First-principles data

Crystal  Symmetry  System  Theory  Remark  Result
substrate-free HfO2 film with a thickness of 3 cation layers, cut parallel to the (100) plane of the polar Pca21 crystal  -  polar axis: c, adsorbates: none  r²SCAN on r²SCAN+rVV10 geometries  not checked against measurements; it may have no barrier to the lower form; only metastable  surface energy per unit area (mean of both faces) 2.5 J m-2; E_rel (reference: bulk monoclinic P21/c) 1367.9 meV per cation; magnitude of the vacuum-level step across the film 0.00 eV
gaseous Mo(OH)2⁺  -  quartet, cation of: dihydroxomolybdenum  PBE0-D3(BJ)//ωB97X-D3(BJ)  the doublet is spin-contaminated, so the true gap may differ much  electronic energy of the doublet relative to the quartet 0.57 eV
bare WC(0001), ending in W  -  reaction MoOCl4 → MoCl4* + O*, 0.88 nm² of surface per supercell  optB88-vdW//r²SCAN+rVV10  not checked against measurements  reaction energy before product desorption, relative to the separated reactants -6.70 eV
diamond cubic elemental silicon  -  substitutional arsenic neighboring the carbon interstitial, charge +1, C1 symmetry, local vibrational mode: the 2nd highest of 2, mainly a stretch of Si-C  RPBE at r²SCAN's lattice  -  harmonic mode frequency ω (64-site supercell, Brillouin zone sampled at one point) 886 cm^-1
Mo(NH)F3 bound to the (001) face of β-Mo2N terminated by both molybdenum and nitrogen  -  -  optB88-vdW//rev-vdW-DF2  the same calculation in rev-vdW-DF2 missed its lab check  formation energy w.r.t. Mo(s) + HF(g) + NH3(g) + H2(g) -5.07 eV
WSi2  I4/mmm  slip by [100] on (011), between atomic planes 0.98 Å apart  LDA on r²SCAN geometries  not checked against measurements  unstable stacking energy, atoms relaxed only perpendicular to the fault plane 2170 mJ/m²
non-crystalline InGaZnO4  -  one He atom, in the ring of 2 Ga, 2 Zn and 4 O forming one cell's limiting constriction, whose centre lies 1.26 Å from the nearest atom of the undistorted network, shortest contact 2.07 Å for He···O  transition-state theory on r²SCAN+rVV10  not checked against measurements; a learned potential made the glass; bonds of the glass change; the energy may include a settling of the glass; uncertain by an order of magnitude or more; a real film may be far more permeable  log10 of that cell's dilute-gas permeability in mol/(m s Pa) at 25 °C -43.6; log10 of that cell's dilute-gas permeability in mol/(m s Pa) at 200 °C -32.4; log10 of that cell's dilute-gas permeability in mol/(m s Pa) at 400 °C -26.8
L12 Pd3Ti  -  at the r2SCAN equilibrium geometry  LAK  -  G/A (ballistic) across (001) 0.250 ×10¹⁵ S/m²; G/A (ballistic) across (110) 0.253 ×10¹⁵ S/m²; G/A (ballistic) across (111) 0.252 ×10¹⁵ S/m²
Si-Si scission by HF2⁻(aq) (Si model cluster: SiF3-SiH3)  -  3 extra explicit H2O, [etchant] = 1 M, associative pathway  r²SCAN-D4/SMD//B3LYP-D4  this method missed its lab check  Gibbs energy change ΔG for forming the prereaction complex from the separated reactants at 25 °C 14.6 kJ mol⁻¹; free-energy difference at 25 °C (first intermediate, an adduct, minus separated reactants) -19.0 kJ mol⁻¹; G(TS2) − G(separated reactants) for the Si–F bond-forming and H-transfer step at 25 °C -2.6 kJ mol⁻¹; Gibbs free energy of the second intermediate (adduct) relative to the separated reactants at 25 °C -14.9 kJ mol⁻¹; Gibbs energy of the third transition state relative to the separated reactants (Si-Si breaks and H transfer, 25 °C) 33.2 kJ/mol; G_rel of the product complex (25 °C, reference: infinitely separated reactants) -155.3 kJ mol⁻¹
the reaction CCCCC* → CCC* + C2* on Al-terminated RuAl(100)  -  -  r²SCAN+rVV10//rev-vdW-DF2  not checked against measurements  reaction energy for separately adsorbed reactants and products 0.75 eV
free-standing (110) film of 5 cation layers cut from zinc blende (F-43m) ZnO  -  clean slab, indexed to a 4.5 × 4.5 × 4.5 Å bulk cell  one-shot HSE06 on r²SCAN+rVV10 orbitals and geometries  this method missed its lab check; the k-mesh can miss a band edge  bulk-referenced ionization potential (average of the two surfaces) 7.33 eV
first transition state in the aqueous oxidation of the Ge-H bond of GeH(SiH3)F-H (a cluster model of SiGe) by H2O2  -  3 further explicit waters, etchant at 1 mol/L, multistep oxidation; at this point: Ge-O forms and 2 H transfers  ωB97M-V/SMD//B3LYP-D4  -  WBI of the Ge–H bond to the leaving group 0.93; central Ge atomic charge (IAO) 0.66 e; IAO charge on the leaving H -0.12 e; Wiberg index of the developing Ge···O bond 0.42
free-standing (0001) film of 4 cation layers cut from layered hexagonal (P63/mmc) AlN  -  clean slab, indexed to a 3.3 × 3.3 × 4.1 Å bulk cell  r²SCAN+rVV10  not checked against measurements  average metal–nitrogen bond distance for surface N bonded to 4 cations 1.95 Å; mean Bader charge qB of μ_4-N at the surface -2.40 e
Si-terminated CoSi2(111) slab with adsorbed cyclo[CH(Si)CHCHCHCH]  -  -  r²SCAN+rVV10//rev-vdW-DF2  the same calculation in rev-vdW-DF2 missed its lab check  formation energy E_f with respect to gaseous SiH4, CH4 and H2 5.38 eV
substitutional N at the O site in a-InGaZnO with In:Ga:Zn = 2:1:2  -  in place of an O atom that had two Ga neighbors at 1.78 and 1.91 Å and one In neighbor at 2.15 Å  DFT-r2SCAN  a learned potential made the glass; not checked against measurements, and a related check on crystals missed; one site in one model  energy of the oxygen vacancy filling reaction with half a molecule of N2 (defect charge 0 unfilled and -1 filled, Fermi level at the conduction band minimum, negative if favoured) 1.21 eV; energy of the oxygen vacancy filling reaction with half a molecule of N2 (defect charge +2 unfilled and -1 filled, Fermi level at the conduction band minimum, negative if favoured) 2.06 eV
electron-impact fragmentation of WF4Cl gas into the cation WF4⁺ and the atomic anion Cl⁻  -  -  B2GP-PLYP-D3(BJ)//ωB97X-D3(BJ)  not checked against measurements  reaction threshold energy from thermochemistry at 0 K 8.71 eV
HfF4(100) plus one HfF4 unit  -  reaction Hf* + 4 F* + HCl(g) → HfF3Cl(g) + HF(g) at the added Hf atom (originally bonded to 6 F), periodic surface cell, 1.52 nm² in area  rev-vdW-DF2//r²SCAN+rVV10  r2SCAN+rVV10 missed its lab check on which materials etch  overall reaction energy, normalized per atom removed 1.59 eV
cubic diamond (carbon)  -  substitutional chlorine, charge 0, spin 3/2, about C2v symmetry, nucleus: C with 4 C at 1.51 to 1.58 Å, 3.2 Å from the atom with the most spin, mean of 4 alike  DD-PBE0 on HSE06 geometries  the ground state is unsure  carbon-13 contact hyperfine coupling 8.49 MHz; dipolar ¹³C hyperfine coupling constant T (A∥ = a_iso + 2T) 0.47 MHz; local spin population from Voronoi analysis 0.013 electrons
CF2C(O)CHC(CF)O adsorbate on Cu(111)  -  -  rev-vdW-DF2  this method missed its lab check  formation energy relative to H2O(g), CH4(g), HF(g) and H2(g) 10.67 eV
H interstitial in amorphous In-Ga-O (In:Ga = 3:1)  -  model 5 (180 atoms/cell)  DFT-HSE06  a learned potential made the glass; the activation energy is too high, to judge by measurements  migration energy for long-range transport measured from the global-minimum site, charge state +1 1.60 eV
clean Si(001)-2×1 terminated by a monolayer of Ge  -  reaction As2(g) → As2* (adsorption of a growth species), slab model with a 2.36 nm² lateral cell  r²SCAN+rVV10  not checked against measurements  adsorption energy E_ads (negative if bound) -3.03 eV
amorphous phase of In-Ga-Zn-O with 3:2:1 cation stoichiometry  -  O atom (bonded to 1 In and 2 Ga at 1.89 to 2.12 Å), quenched sample no. 2, free of defects  HSE06 on r²SCAN geometries  such values missed their lab check; a learned potential made the glass  ¹⁷O quadrupolar coupling constant C_Q 3.61 MHz
In2O3 (Ia-3) doped with germanium to 9.5×10²⁰ cm⁻³ (3.12% of the indium sites)  -  periodic supercell, dopant charge state q = 0, site next to 6 O, undoped r2SCAN cell parameters, site point group -3, SOC not included  HSE06 on r²SCAN geometries  not checked against measurements; another form is close in energy, and other methods may prefer it  cell volume times rms matrix element of the dopant potential between conduction states separated by 0.62 Å⁻¹ and lying 1.21 eV from the band edge 53 eV Å³
W_3/ZrN(100) (clean surface)  -  lowest-energy structure found, unreacted with the surface  DFT-PBEsol  the same calculation in r2SCAN+rVV10 missed its lab check  −E_form per atom of the adsorbed cluster, relative to isolated adatoms (positive = stable) 1.43 eV; binding energy of one atom to the rest of the adsorbed cluster, relative to an isolated adatom (positive if bound) 2.01 eV; formation energy per atom with respect to bulk metal 2.92 eV; cohesive energy per atom of the adsorbed cluster, including its bonding to the surface, vs. free atoms (positive = bound) 6.22 eV